Computed values

Formula	Symmetry	Theory	Remark	Specific surface energy [J/m2]
ordered KGa0.5Al0.5Te0.5Se1.5 (100)	Cmmm, no. 65	r²SCAN	may be polar	0.79